First-principles data

A two-dimensional (2D) nanosheet of Sn2SeTe (isotropic in-plane strain of +2.4%) was studied in PBEsol, where its hole mass (harmonic mean over directions) equals 0.108 m_e, its energy relative to the unstrained cell equals 9.562 meV/atom and its mean in-plane stress, positive in tension equals 2.728 N/m.

YAuOTe (space group Cmme) was studied in r2SCAN, where its hole mass (harmonic mean over directions) equals 0.332 m_e.

Within LDA (VWN), CdTe (space group P-3m1) is found to have a hole mass (harmonic mean over directions) of 0.215 m_e. When CdTe (F-43m) is measured, the hole mass is 0.63 m_e.

Within r2SCAN+D3(BJ), C4H4O2 (space group P-1) (remark: doubtful) is found to have a hole mass (harmonic mean over directions) of 3.321 m_e.